DFT results

Task: estimate the r²SCAN result for ordered CdS0.8Se0.2 in Cm (+2% equibiaxial strain in (010)).
Answer: volume 26.6 Å³ per atom